Relaxed structures from a DFT study of these cases:
- an O vacancy with added 2 H near the interface of amorphous SiO2 on amorphous InGaZnO4
- an O vacancy near the interface of amorphous SiO2 on amorphous InGaZnO4

They can include metastable forms and reference structures, such as a clean host or a free molecule. Learned potentials proposed many of the starting structures, and made any amorphous part.

A periodic cell (Ga20H2In20O149Si35Zn20, charge +3, net moment 1 μB), relaxed in r2SCAN:
246
Lattice="11 0 0 0 11 0 0 0 26.3236" pbc="T T T"
O 4.345 7.596 0.024
O 4.141 2.67 0.113
O 6.213 4.413 0.115
O 7.729 10.038 0.112
Si 9.382 10.011 0.062
O 9.953 0.53 0.275
O 6.756 1.854 0.45
Zn 0.459 6.153 0.486
O 1.571 7.755 0.546
O 2.536 0.022 0.703
Ga 6.284 0.102 0.705
Zn 8.784 1.931 1.046
O 9.592 6.101 0.991
In 5.337 6.098 1.116
O 6.847 7.467 1.068
In 0.813 0.939 1.2
O 9.996 9.075 1.242
O 8.595 3.695 1.947
O 0.899 4.878 1.858
In 8.696 7.573 2.1
Ga 0.788 8.722 2.119
O 5.865 10.761 2.419
Ga 10.347 4.073 2.487
O 0.116 2.295 2.602
O 4.203 5.631 2.734
Zn 4.409 9.549 2.833
Zn 2.468 4.743 2.902
O 0.593 10.543 2.896
O 8.495 1.07 3.015
O 5.62 3.045 3.035
O 2.511 8.718 2.981
H 1.652 2.606 3.125
Zn 7.547 2.787 3.346
O 10.727 7.671 3.283
O 2.533 2.886 3.504
Zn 7.472 10.497 3.597
O 7.989 8.655 3.719
Ga 5.435 4.684 3.876
O 6.93 5.749 3.876
O 3.623 10.986 3.9
Zn 3.453 7.249 3.956
In 5.069 1.367 4.1
In 10.335 0.986 4.217
O 10.089 4.768 4.175
Ga 1.992 10.311 4.162
O 4.998 8.32 4.339
Zn 0.373 6.145 4.38
O 2.257 5.897 4.599
Zn 6.73 7.476 4.908
In 9.708 8.516 5.002
O 6.44 0.148 5.186
O 1.324 0.894 5.296
Ga 2.39 2.383 5.299
In 8.335 4.909 5.341
O 7.005 3.236 5.372
O 4.614 4.84 5.504
O 9.617 2.318 5.632
O 9.556 10.476 5.578
O 1.536 9.351 5.652
O 4.117 2.131 5.887
O 8.488 6.965 5.869
Zn 5.135 9.572 5.862
O 0.035 7.169 6.106
In 7.825 1.393 6.332
O 1.597 3.722 6.289
Ga 2.904 5.13 6.282
Zn 10.702 3.439 6.761
Ga 5.364 3.62 6.77
Ga 1.574 7.922 6.761
O 6.139 8.121 6.946
O 3.893 10.365 7.052
O 2.812 6.695 7.249
In 1.756 10.822 7.249
O 9.355 4.837 7.274
Ga 9.778 6.721 7.455
O 5.991 1.967 7.576
Zn 9.686 10.327 7.594
Ga 4.451 0.953 7.722
O 6.485 4.909 7.681
O 3.746 4.196 7.825
O 7.685 10.786 7.885
O 9.182 8.429 8.041
Ga 7.383 8.914 8.036
Zn 5.481 6.559 8.125
O 0.061 0.355 8.339
O 8.588 2.275 8.254
O 2.725 1.406 8.362
O 1.565 8.899 8.363
Ga 2.433 3.211 8.639
Ga 7.854 3.987 8.598
O 0.227 6.389 8.742
O 0.544 3.41 8.824
Ga 6.954 1.135 9.195
Zn 10.237 1.827 9.273
In 2.268 7.034 9.407
O 4.402 7.496 9.437
O 5.098 0.439 9.516
Ga 10.696 4.901 9.626
O 6.897 8.769 9.808
O 6.799 2.978 9.902
O 8.848 4.949 9.858
In 4.871 9.414 10.061
Zn 0.899 9.579 10.089
O 3.303 3.073 10.38
Zn 5.16 3.745 10.567
O 6.098 5.581 10.742
O 3.126 5.694 10.745
O 7.672 0.446 10.774
O 2.916 10.039 10.824
O 10.333 10.315 10.844
In 3.096 1.068 10.915
In 8.434 9.442 11.071
O 9.777 2.295 11.188
O 1.361 7.983 11.171
O 0.347 4.932 11.348
Ga 7.875 5.696 11.289
Ga 4.655 6.523 11.39
Zn 2.188 4.221 11.566
O 8.868 7.185 11.73
In 7.732 2.298 11.771
O 1.277 1.587 11.883
Ga 10.63 0.794 11.963
O 4.799 8.334 12.022
O 5.653 2.504 12.253
Zn 10.159 3.884 12.537
In 0.246 6.812 12.478
O 7.916 4.33 12.57
In 2.708 8.869 12.773
O 3.548 1.115 13.011
O 7.635 9.37 13.01
O 4.583 5.506 13.111
O 5.887 0.049 13.434
Si 5.07 1.453 13.449
O 2.255 6.8 13.442
O 2.378 4.108 13.491
Ga 5.799 9.046 13.515
O 9.894 10.949 13.454
Zn 8.553 7.735 13.653
O 10.434 8.316 13.722
O 1.36 10.142 13.71
O 10.323 5.462 13.774
O 10.731 2.588 13.902
In 6.122 4.066 13.92
Si 3.134 5.508 13.935
Zn 7.829 0.041 14.032
In 1.848 2.041 13.961
O 8.154 1.957 13.983
Si 10.858 9.811 14.171
O 6.601 7.532 14.359
O 4.128 9.111 14.45
O 5.203 2.389 14.726
Si 9.438 2.454 14.89
Si 9.77 5.35 15.285
O 9.048 3.916 15.465
O 3.422 5.569 15.513
O 8.66 6.556 15.451
O 6.421 5.125 15.566
Si 6.997 6.588 15.629
O 10.456 9.956 15.747
O 1.978 1.909 15.946
Si 4.107 9.601 16.017
O 9.811 1.502 16.136
O 5.461 10.485 16.166
O 10.953 5.48 16.345
O 7.952 10.773 16.266
O 2.798 10.445 16.361
Si 9.566 10.98 16.616
O 4.476 3.646 16.975
Si 3.606 4.983 17.012
O 6.631 7.279 17.023
O 4.243 8.382 17.043
Si 6.571 0.109 17.142
Si 2.455 0.878 17.066
O 6.324 1.684 17.376
O 2.128 4.657 17.608
Si 0.655 5.307 17.775
Si 5.24 7.4 17.848
O 3.775 1.332 17.908
Si 4.959 2.429 17.889
O 4.406 6.027 17.966
O 1.311 0.628 18.182
O 9.835 10.765 18.176
O 0.813 6.826 18.333
O 6.668 10.388 18.578
O 10.729 4.414 18.78
Si 0.005 0.451 19.085
O 5.774 8.003 19.26
O 5.263 3.019 19.367
O 10.403 1.877 19.538
O 2.862 8.137 19.544
Si 1.578 7.165 19.701
Si 6.042 9.525 19.784
Si 10.626 3.381 20.022
O 2.137 5.748 20.243
O 4.565 10.034 20.249
O 0.305 10.542 20.376
O 5.313 5.354 20.734
O 0.573 7.913 20.731
Si 5.015 3.756 20.759
Si 3.595 8.868 20.803
O 0.978 3.455 20.896
O 9.455 3.744 21.105
O 6.955 9.601 21.107
O 3.476 3.632 21.246
Si 2.127 4.499 21.236
Si 0.834 9.392 21.367
O 4.444 7.763 21.659
O 2.42 9.532 21.695
O 5.941 3.06 21.874
Si 5.306 6.426 21.946
O 6.859 6.628 22.336
Si 9.262 3.592 22.694
O 1.926 5.213 22.704
Si 6.988 10.118 22.651
O 6.337 0.602 22.81
O 0.069 9.468 22.775
Si 6.572 2.173 23.037
O 8.572 10.264 22.989
O 8.158 2.498 23.11
O 9.171 7.645 23.116
O 8.819 5.034 23.324
O 4.565 5.748 23.256
Si 8.071 6.49 23.379
Si 9.65 9.163 23.434
O 10.649 3.146 23.488
O 6.299 9.081 23.667
Si 3.102 5.381 23.799
H 0.569 5.467 24.247
O 5.889 2.65 24.446
O 3.164 3.902 24.474
O 3.14 1.035 24.692
O 2.566 6.556 24.794
O 7.538 6.55 24.928
Si 10.983 3.436 25.037
O 9.86 9.303 25.035
O 0.36 5.062 25.105
O 2.819 9.292 25.056
Si 2.951 2.539 25.285
In 6.374 8.389 25.537
O 1.295 2.6 25.709
Si 3.365 10.711 25.664
Si 2.819 7.834 25.773
Si 5.726 2.897 26.026
O 9.672 3.303 25.957
O 4.954 10.439 25.972
In 8.289 4.952 26.26

A periodic cell (Ga20In20O149Si35Zn20, charge +2), relaxed in r2SCAN:
244
Lattice="11 0 0 0 11 0 0 0 26.3236" pbc="T T T"
O 4.323 7.585 0.046
O 4.21 2.737 0.138
O 6.299 4.46 0.141
O 7.781 10.091 0.145
Si 9.442 10.071 0.073
O 10.068 0.551 0.328
O 6.812 1.893 0.445
Zn 0.48 6.061 0.583
O 1.562 7.733 0.583
Ga 6.334 0.155 0.714
O 2.664 0.073 0.823
Zn 8.881 1.964 1.096
In 5.365 6.11 1.108
O 9.561 6.141 1.062
O 6.77 7.585 1.117
O 10.017 9.092 1.238
In 0.938 1.057 1.27
O 8.624 3.709 2.068
In 8.659 7.651 2.065
Ga 0.785 8.727 2.091
O 0.846 5.012 2.227
O 5.76 10.816 2.388
O 0.04 2.274 2.65
Ga 10.338 4.017 2.675
O 4.185 5.546 2.654
Zn 4.377 9.528 2.783
O 0.647 10.546 2.889
O 8.48 0.989 2.971
O 5.743 3.051 3.001
Zn 2.508 4.416 2.97
O 2.509 8.704 2.965
O 10.712 7.705 3.278
Zn 7.605 2.708 3.423
O 2.958 2.662 3.523
Zn 7.36 10.511 3.595
O 7.966 8.687 3.712
Ga 5.422 4.659 3.837
O 6.87 5.797 3.857
Zn 3.444 7.17 3.868
In 4.86 1.466 3.976
In 10.326 0.884 4.175
Zn 0.424 6.136 4.206
Ga 2.002 10.268 4.181
O 3.733 10.771 4.2
O 4.964 8.275 4.266
O 10.097 4.713 4.407
O 2.283 5.839 4.57
Zn 6.674 7.535 4.898
In 9.696 8.483 4.992
O 6.353 0.249 5.12
Ga 2.376 2.343 5.226
O 1.317 0.844 5.299
O 6.972 3.27 5.408
In 8.189 4.995 5.366
O 9.529 2.231 5.517
O 4.606 4.8 5.474
O 9.565 10.423 5.581
O 1.517 9.311 5.661
Zn 4.969 9.683 5.708
O 8.428 7.009 5.88
O 4.077 2.062 5.985
O 0.009 7.115 6.067
Zn 10.623 3.638 6.238
O 1.56 3.695 6.192
Ga 2.886 5.095 6.245
In 7.763 1.383 6.306
Ga 1.537 7.869 6.743
Ga 5.346 3.593 6.751
O 6.078 8.146 6.884
O 9.331 4.831 7.239
O 2.79 6.656 7.233
O 3.895 10.299 7.173
In 1.759 10.793 7.254
Ga 9.77 6.713 7.446
O 5.989 1.962 7.595
Zn 9.668 10.322 7.59
Ga 4.423 0.964 7.692
O 6.468 4.916 7.653
O 3.712 4.176 7.792
O 7.669 10.776 7.844
Zn 5.444 6.581 8.046
O 9.151 8.415 8.033
Ga 7.345 8.908 7.966
O 8.571 2.259 8.222
O 1.535 8.856 8.346
O 0.063 0.309 8.355
O 2.704 1.38 8.421
Ga 7.861 3.984 8.555
Ga 2.434 3.198 8.655
O 0.209 6.387 8.727
O 0.604 3.417 8.92
Zn 10.283 1.896 9.145
Ga 6.949 1.143 9.173
In 2.252 7.026 9.39
O 4.389 7.481 9.409
O 5.085 0.463 9.527
Ga 10.704 4.891 9.614
O 6.861 8.775 9.746
O 8.849 4.958 9.819
O 6.812 2.996 9.885
In 4.831 9.422 9.975
Zn 0.876 9.57 10.059
O 3.327 3.086 10.388
Zn 5.173 3.747 10.561
O 7.668 0.443 10.745
O 6.092 5.58 10.742
O 3.109 5.707 10.739
O 2.893 10.031 10.788
O 10.309 10.269 10.838
In 3.099 1.063 10.863
In 8.399 9.424 11.015
O 9.785 2.302 11.139
O 1.351 7.982 11.16
Ga 7.875 5.693 11.254
O 0.33 4.957 11.351
Ga 4.648 6.534 11.364
Zn 2.171 4.224 11.543
In 7.752 2.302 11.732
O 8.843 7.192 11.705
Ga 10.612 0.786 11.891
O 1.274 1.554 11.858
O 4.787 8.348 11.991
O 5.68 2.512 12.243
Zn 10.148 3.898 12.526
O 7.941 4.334 12.543
In 0.248 6.82 12.481
In 2.703 8.875 12.741
O 3.556 1.125 12.967
O 7.621 9.377 12.967
O 4.58 5.511 13.092
O 5.885 0.058 13.433
Si 5.071 1.464 13.427
O 2.256 6.805 13.434
O 9.903 10.972 13.425
O 2.374 4.107 13.47
Ga 5.782 9.064 13.488
Zn 8.538 7.747 13.626
O 10.417 8.332 13.704
O 1.364 10.137 13.707
O 10.33 5.477 13.787
In 1.841 2.026 13.922
O 10.73 2.613 13.89
In 6.129 4.069 13.89
Si 3.132 5.505 13.915
Zn 7.838 0.044 13.983
O 8.152 1.96 13.953
Si 10.852 9.827 14.147
O 6.595 7.566 14.354
O 4.113 9.134 14.436
O 5.189 2.403 14.703
Si 9.431 2.464 14.864
Si 9.752 5.354 15.286
O 9.014 3.922 15.434
O 8.646 6.567 15.439
O 6.406 5.143 15.528
O 3.417 5.561 15.496
Si 6.983 6.603 15.611
O 10.444 9.975 15.723
O 1.994 1.908 15.909
Si 4.094 9.611 16.009
O 9.799 1.518 16.116
O 5.45 10.491 16.163
O 7.945 10.777 16.262
O 10.903 5.452 16.382
O 2.79 10.453 16.387
Si 9.558 10.997 16.601
O 4.489 3.659 16.973
Si 3.596 4.98 16.997
O 6.614 7.273 17.015
O 4.232 8.384 17.026
Si 6.564 0.112 17.135
Si 2.45 0.903 17.063
O 6.321 1.689 17.362
O 2.116 4.63 17.576
Si 0.645 5.271 17.794
Si 5.224 7.404 17.841
O 3.767 1.36 17.911
Si 4.967 2.444 17.891
O 4.383 6.033 17.954
O 1.287 0.703 18.174
O 9.835 10.787 18.159
O 0.821 6.793 18.342
O 6.651 10.398 18.576
O 10.743 4.374 18.819
Si 10.995 0.462 19.09
O 5.77 8.011 19.247
O 5.307 3.034 19.361
O 10.359 1.853 19.613
O 2.88 8.086 19.56
Si 1.597 7.109 19.711
Si 6.028 9.531 19.783
Si 10.655 3.358 20.084
O 2.156 5.677 20.208
O 4.545 10.02 20.245
O 0.326 10.491 20.329
O 0.591 7.864 20.735
Si 5.062 3.753 20.768
O 5.325 5.358 20.762
Si 3.6 8.838 20.816
O 1.057 3.361 20.87
O 6.934 9.627 21.109
O 3.529 3.585 21.245
O 9.559 3.8 21.216
Si 2.171 4.442 21.233
Si 0.835 9.354 21.352
O 4.464 7.758 21.681
O 2.417 9.504 21.694
O 6.022 3.069 21.863
Si 5.284 6.399 22.005
O 6.834 6.596 22.424
O 1.928 5.176 22.658
O 0.059 9.454 22.747
Si 6.994 10.141 22.657
O 6.367 0.632 22.844
Si 9.344 3.617 22.808
O 8.581 10.268 22.972
Si 6.638 2.204 23.053
O 8.228 2.494 23.132
O 9.144 7.656 23.144
O 4.505 5.72 23.278
Si 9.653 9.168 23.44
O 8.784 5.024 23.465
Si 8.061 6.501 23.454
O 10.708 3.188 23.614
O 6.308 9.104 23.675
Si 3.008 5.392 23.819
O 5.95 2.722 24.451
O 3.121 3.923 24.526
O 2.558 6.639 24.748
O 3.188 1.06 24.778
O 7.541 6.616 25.007
O 9.88 9.364 25.03
Si 0.045 3.548 25.17
O 2.809 9.337 25.155
O 0.474 5.052 25.339
Si 2.971 2.571 25.359
In 6.345 8.459 25.561
Si 3.414 10.736 25.742
Si 2.791 7.838 25.796
O 1.341 2.573 25.857
Si 5.791 2.95 26.036
O 9.653 3.271 25.999
O 5.017 10.43 25.979
In 8.397 4.966 26.221

A periodic cell (Ga20In20O149Si35Zn20, charge +2), relaxed in HSE06:
244
Lattice="11 0 0 0 11 0 0 0 26.3236" pbc="T T T"
O 4.316 7.562 0.019
O 4.191 2.738 0.103
O 6.289 4.449 0.14
O 7.77 10.078 0.138
Si 9.428 10.072 0.058
O 10.046 0.551 0.316
O 6.782 1.881 0.429
Zn 0.46 6.05 0.579
O 1.564 7.721 0.583
Ga 6.31 0.141 0.693
O 2.627 0.082 0.786
O 9.534 6.156 1.042
Zn 8.853 1.964 1.074
In 5.342 6.094 1.086
O 6.76 7.549 1.081
O 10.018 9.098 1.217
In 0.909 1.04 1.251
In 8.649 7.673 2.022
O 8.642 3.699 2.06
Ga 0.792 8.726 2.089
O 0.835 4.998 2.228
O 5.773 10.799 2.372
O 0.059 2.254 2.651
Ga 10.348 3.987 2.684
O 4.201 5.545 2.653
Zn 4.387 9.534 2.799
O 0.652 10.538 2.884
O 8.493 0.994 2.97
O 5.746 3.043 3.034
Zn 2.51 4.424 2.975
O 2.511 8.709 2.961
O 10.712 7.7 3.258
Zn 7.611 2.708 3.419
O 2.972 2.684 3.553
Zn 7.361 10.523 3.584
O 7.965 8.684 3.675
Ga 5.418 4.654 3.853
O 6.862 5.785 3.877
Zn 3.438 7.178 3.867
In 4.854 1.478 4.008
In 10.329 0.873 4.171
Zn 0.42 6.13 4.195
Ga 2.004 10.271 4.184
O 3.731 10.79 4.182
O 4.958 8.282 4.281
O 10.091 4.7 4.405
O 2.281 5.843 4.574
Zn 6.674 7.537 4.88
In 9.683 8.459 4.954
O 6.364 0.273 5.113
Ga 2.374 2.338 5.239
O 1.323 0.835 5.298
O 6.987 3.291 5.422
In 8.194 5.007 5.362
O 9.532 2.196 5.525
O 4.595 4.792 5.485
O 9.608 10.384 5.54
O 1.594 9.309 5.679
Zn 4.965 9.69 5.715
O 8.432 7.013 5.86
O 4.071 2.061 6.002
O 0.008 7.138 6.058
Zn 10.607 3.633 6.229
O 1.548 3.693 6.183
Ga 2.872 5.087 6.25
In 7.746 1.417 6.311
Ga 5.336 3.607 6.774
Ga 1.533 7.87 6.755
O 6.099 8.162 6.891
O 9.326 4.851 7.231
O 2.768 6.642 7.245
O 3.901 10.318 7.173
In 1.775 10.79 7.26
Ga 9.776 6.725 7.435
Zn 9.68 10.325 7.539
O 5.986 1.977 7.602
Ga 4.425 0.971 7.71
O 6.455 4.918 7.681
O 3.693 4.162 7.794
O 7.684 10.798 7.826
Zn 5.462 6.613 8.049
O 9.151 8.42 8.015
Ga 7.358 8.936 7.966
O 8.574 2.277 8.22
O 0.068 0.304 8.332
O 2.708 1.371 8.441
O 1.546 8.855 8.36
Ga 7.86 3.991 8.56
Ga 2.434 3.184 8.674
O 0.211 6.396 8.725
O 0.612 3.425 8.941
Zn 10.289 1.892 9.136
Ga 6.957 1.144 9.172
In 2.267 7.032 9.391
O 4.396 7.503 9.418
O 5.104 0.453 9.522
Ga 10.711 4.905 9.617
O 6.87 8.811 9.742
O 8.857 4.954 9.822
O 6.823 2.991 9.889
In 4.843 9.43 9.998
Zn 0.86 9.54 10.07
O 3.328 3.076 10.402
Zn 5.187 3.739 10.576
O 7.686 0.455 10.74
O 3.124 5.719 10.734
O 6.095 5.58 10.753
O 2.928 10.039 10.825
O 10.305 10.265 10.846
In 3.097 1.064 10.898
In 8.394 9.437 11.025
O 9.801 2.289 11.153
O 1.37 7.973 11.174
Ga 7.88 5.693 11.251
O 0.337 4.973 11.355
Ga 4.658 6.539 11.368
Zn 2.188 4.247 11.546
In 7.77 2.306 11.723
O 8.815 7.202 11.701
Ga 10.619 0.773 11.906
O 1.284 1.522 11.896
O 4.802 8.343 12.007
O 5.707 2.512 12.245
Zn 10.164 3.893 12.526
O 7.941 4.332 12.536
In 0.282 6.815 12.508
In 2.722 8.871 12.75
O 3.576 1.169 12.985
O 7.623 9.389 12.967
O 4.594 5.508 13.095
O 5.891 0.066 13.447
Si 5.098 1.479 13.434
O 2.28 6.804 13.44
O 9.928 10.958 13.44
O 2.389 4.117 13.472
Ga 5.796 9.069 13.501
Zn 8.542 7.748 13.619
O 10.42 8.319 13.702
O 1.378 10.089 13.731
O 10.33 5.477 13.785
O 8.19 1.956 13.939
In 1.858 2.051 13.936
O 10.755 2.62 13.903
In 6.157 4.081 13.886
Si 3.154 5.506 13.921
Zn 7.848 0.049 13.997
Si 10.863 9.806 14.159
O 6.626 7.594 14.39
O 4.131 9.142 14.444
O 5.24 2.422 14.7
Si 9.454 2.456 14.864
Si 9.764 5.346 15.287
O 9.035 3.912 15.438
O 6.425 5.157 15.513
O 3.432 5.56 15.499
O 8.666 6.558 15.451
Si 7.011 6.607 15.627
O 10.436 9.951 15.729
O 2.016 1.879 15.909
Si 4.115 9.606 16.018
O 9.815 1.501 16.108
O 5.463 10.491 16.181
O 7.952 10.784 16.28
O 10.924 5.448 16.368
O 2.812 10.436 16.414
Si 9.567 10.986 16.604
O 4.486 3.656 16.976
Si 3.607 4.985 17
O 6.646 7.252 17.042
O 4.266 8.367 17.014
Si 2.466 0.89 17.071
Si 6.572 0.115 17.152
O 6.324 1.69 17.375
O 2.126 4.655 17.577
Si 0.65 5.284 17.787
Si 5.248 7.395 17.845
O 3.776 1.361 17.919
Si 4.971 2.445 17.894
O 4.403 6.03 17.954
O 1.303 0.694 18.178
O 9.854 10.78 18.159
O 0.804 6.808 18.328
O 6.655 10.403 18.591
O 10.746 4.384 18.801
Si 0.007 0.467 19.085
O 5.775 8.015 19.249
O 5.31 3.043 19.357
O 10.366 1.863 19.579
O 2.865 8.089 19.555
Si 1.574 7.126 19.699
Si 6.024 9.532 19.788
Si 10.652 3.364 20.059
O 2.116 5.693 20.199
O 4.538 10.013 20.242
O 0.331 10.52 20.341
O 0.571 7.891 20.712
Si 5.05 3.756 20.76
O 5.332 5.355 20.766
Si 3.591 8.834 20.808
O 1.045 3.369 20.856
O 6.923 9.63 21.115
O 3.511 3.605 21.211
O 9.549 3.793 21.181
Si 2.152 4.455 21.215
Si 0.831 9.368 21.346
O 4.454 7.753 21.67
O 2.412 9.499 21.688
O 5.984 3.052 21.857
Si 5.274 6.4 22.002
O 6.818 6.61 22.426
O 1.919 5.182 22.642
O 0.056 9.456 22.741
Si 6.995 10.146 22.657
O 6.367 0.633 22.847
Si 9.335 3.623 22.773
Si 6.628 2.205 23.04
O 8.582 10.274 22.953
O 8.213 2.509 23.097
O 9.134 7.666 23.135
O 4.487 5.724 23.268
O 8.789 5.036 23.405
Si 8.061 6.5 23.432
Si 9.648 9.174 23.426
O 10.688 3.19 23.589
O 6.319 9.117 23.686
Si 2.993 5.388 23.805
O 5.955 2.729 24.438
O 3.102 3.914 24.498
O 2.544 6.626 24.743
O 3.172 1.053 24.753
O 7.548 6.591 24.986
O 9.868 9.376 25.014
Si 0.024 3.545 25.145
O 2.794 9.324 25.148
Si 2.948 2.563 25.329
O 0.458 5.04 25.333
In 6.341 8.433 25.544
Si 3.391 10.731 25.721
O 1.319 2.565 25.823
Si 2.781 7.827 25.786
Si 5.775 2.946 26.018
O 9.625 3.278 25.965
O 4.987 10.422 25.972
In 8.387 4.967 26.22

A periodic cell (Ga20In20O149Si35Zn20, charge -1, net moment 1 μB), relaxed in HSE06:
244
Lattice="11 0 0 0 11 0 0 0 26.3236" pbc="T T T"
O 6.779 4.515 0.034
O 7.582 10.01 0.097
Si 9.264 10.05 0.077
O 4.674 10.279 0.079
O 9.765 0.522 0.42
O 6.658 1.883 0.396
O 4.505 3.7 0.579
Zn 0.452 5.756 0.622
O 1.613 7.401 0.554
Ga 6.208 0.145 0.728
Zn 8.788 2.133 0.65
O 1.946 10.239 0.731
In 5.422 5.813 1
O 9.542 5.963 1.074
O 6.765 7.41 1.083
O 9.944 9.022 1.128
In 1.007 1.078 1.485
Ga 1.045 8.764 1.924
In 8.701 7.565 1.964
Zn 3.017 3.854 2.092
O 1.144 4.681 2.174
O 9.238 3.028 2.286
O 6.134 10.79 2.479
O 4.355 5.487 2.708
Zn 4.638 9.509 2.806
O 2.734 8.571 2.855
Ga 10.828 3.58 2.982
O 10.986 7.53 3.067
O 0.679 10.347 3.118
O 6.112 2.893 3.182
O 3.621 0.043 3.403
Zn 7.932 2.514 3.598
O 3.455 2.912 3.671
O 8.202 8.576 3.695
Ga 5.516 4.505 3.841
Zn 3.666 7.091 3.766
Zn 7.446 10.349 3.872
O 0.701 2.354 4.031
O 7.009 5.632 3.958
Zn 0.786 5.968 3.951
In 5.027 1.35 4.08
Ga 2.257 10.092 4.129
O 8.647 0.827 4.295
O 5.175 8.264 4.258
O 10.316 4.659 4.485
In 10.706 0.647 4.755
In 10.006 8.223 4.801
O 2.443 6.151 4.928
Zn 6.858 7.428 4.859
Ga 2.408 2.303 5.049
O 6.203 10.987 5.28
In 8.366 4.982 5.442
O 1.83 0.563 5.467
O 4.841 4.702 5.538
O 7.331 3.147 5.619
O 2.654 9.07 5.638
O 10.61 9.856 5.8
O 8.65 6.997 5.867
Zn 5.065 9.405 5.927
O 4.231 1.992 5.997
O 0.262 7.04 6.096
Zn 10.871 3.646 6.228
Ga 3.171 4.985 6.276
In 7.942 1.229 6.412
O 10.107 1.859 6.406
O 1.882 3.604 6.388
Ga 1.98 7.581 6.47
Ga 5.611 3.493 6.767
O 6.222 7.974 6.89
O 9.48 4.784 7.292
In 2.031 10.496 7.273
O 3.192 6.465 7.395
Ga 10.054 6.629 7.477
O 8.168 10.462 7.481
Ga 4.495 1.004 7.644
O 4.267 10.176 7.561
O 6.148 1.825 7.651
O 6.59 4.903 7.673
Zn 10.04 9.833 7.658
Ga 7.538 8.771 7.896
O 4.025 3.958 7.966
Zn 5.351 6.602 8.045
O 1.641 8.612 8.153
O 2.766 1.264 8.306
O 9.248 8.099 8.292
Zn 10.402 1.682 8.392
O 8.497 2.212 8.495
Ga 2.419 3.056 8.458
O 0.345 10.972 8.489
Ga 7.959 4.021 8.612
O 0.422 6.135 8.743
O 0.595 3.227 8.861
Ga 6.826 1.462 9.432
In 2.292 6.996 9.387
O 4.383 7.633 9.485
Ga 10.782 4.688 9.648
O 6.856 9.066 9.599
O 5.058 0.687 9.72
In 4.774 9.613 9.695
Zn 4.897 4.168 9.874
O 8.947 4.898 9.93
O 6.658 3.279 9.958
Zn 0.938 9.674 10.002
O 3.182 3.067 10.285
O 6.209 5.948 10.546
O 3.4 5.637 10.604
O 2.867 10.115 10.743
O 7.675 0.688 10.881
In 3.167 1.132 10.935
In 8.349 9.643 10.882
O 10.293 10.322 10.863
O 1.361 8.012 11.091
Ga 7.9 5.797 11.233
O 0.502 4.984 11.332
Ga 4.756 6.736 11.31
O 9.774 2.49 11.453
Zn 2.342 4.29 11.516
O 8.944 7.246 11.673
Ga 10.584 0.877 11.84
In 7.752 2.654 11.811
O 1.289 1.549 11.965
O 4.738 8.471 12.068
In 0.12 6.896 12.34
O 5.745 2.5 12.376
Zn 10.556 3.833 12.62
O 7.65 4.605 12.63
In 2.685 8.911 12.702
O 7.551 9.454 12.794
O 3.618 1.13 13.034
O 4.543 5.689 13.099
O 9.935 0.026 13.416
O 2.174 6.859 13.396
Si 5.116 1.53 13.54
O 2.421 4.169 13.461
Zn 8.491 7.876 13.523
Ga 5.75 9.183 13.521
Zn 7.906 0.193 13.647
O 5.924 0.12 13.671
O 10.239 5.487 13.662
O 10.379 8.363 13.691
O 1.364 10.093 13.77
In 5.951 4.216 13.877
Si 3.093 5.614 13.9
In 1.92 2.049 13.955
O 8.233 2.061 14.013
O 10.866 2.664 14.146
Si 10.827 9.848 14.142
O 6.669 7.767 14.432
O 4.09 9.208 14.515
O 5.098 2.532 14.781
Si 9.476 2.509 14.969
Si 9.75 5.415 15.192
O 8.652 6.603 15.442
O 9.094 3.984 15.54
O 6.335 5.299 15.519
O 3.377 5.636 15.498
Si 7.008 6.711 15.63
O 10.345 9.984 15.704
O 2.12 1.979 15.934
O 0.032 5.64 16.135
Si 4.068 9.677 16.073
O 9.73 1.51 16.213
O 5.383 10.585 16.299
O 2.753 10.49 16.508
O 7.896 10.745 16.531
Si 9.503 10.974 16.653
Si 3.574 5.118 17.017
Si 2.481 0.983 17.107
O 4.379 3.743 17.078
O 6.661 7.367 17.065
O 4.234 8.442 17.086
Si 6.506 0.184 17.263
O 6.312 1.784 17.401
Si 0.562 5.495 17.632
O 2.083 4.956 17.657
Si 4.954 2.519 17.925
Si 5.264 7.486 17.869
O 3.789 1.405 17.985
O 4.44 6.109 17.971
O 1.288 0.919 18.195
O 9.958 10.722 18.175
O 0.513 6.995 18.254
O 10.583 4.532 18.5
O 6.435 10.555 18.756
Si 10.95 0.68 19.021
O 10.106 2.036 19.264
O 5.723 8.083 19.317
O 5.331 3.061 19.414
O 2.549 8.114 19.57
Si 10.343 3.541 19.749
Si 1.109 7.384 19.685
Si 5.827 9.605 19.898
O 4.293 9.95 20.311
O 0.316 0.018 20.44
O 3.123 4.024 20.461
O 1.313 6.024 20.515
O 0.126 8.388 20.482
O 0.65 3.511 20.691
Si 4.705 3.832 20.663
O 9.093 4.016 20.677
O 5.302 5.331 20.841
Si 3.299 8.799 20.836
Si 1.758 4.592 21.071
Si 0.593 9.705 21.314
O 6.657 9.772 21.264
O 4.039 7.623 21.681
O 2.154 9.526 21.716
O 4.96 2.986 22.016
Si 5.022 6.391 22.028
Si 8.8 3.927 22.263
O 6.465 6.964 22.418
O 7.519 3.004 22.564
O 1.874 4.793 22.66
O 10.795 9.824 22.69
O 8.881 8.03 22.826
Si 6.716 10.348 22.791
O 6.037 0.814 22.913
O 8.532 5.403 22.894
Si 6.083 2.415 23.021
O 10.114 3.395 23.037
O 8.303 10.595 23.056
Si 7.858 6.845 23.186
O 4.366 5.546 23.267
Si 9.403 9.469 23.38
Si 2.938 5.015 23.841
O 6.087 9.341 23.859
Si 2.232 2.099 24.343
O 5.723 2.883 24.531
Si 10.512 3.451 24.612
O 2.987 3.558 24.581
O 2.418 6.212 24.796
O 7.599 6.846 24.794
O 0.691 2.357 24.861
O 2.862 8.964 25.045
O 9.668 9.434 24.958
O 2.874 0.811 25.157
O 10.829 4.942 25.181
O 9.095 3.169 25.386
In 6.223 8.407 25.64
In 8.643 5.251 25.743
Si 2.793 7.48 25.738
Si 3.084 10.353 25.906
Si 5.833 3.185 26.124
O 4.363 7.234 26.186
